First-principles data

According to PET-OMat-S (machine-learned potential), a neutral Al-on-Ru antisite in RuCoCu2Al6 [P3m1] (40-atom cell, from the pure elements) has a defect formation energy of 1.75 eV.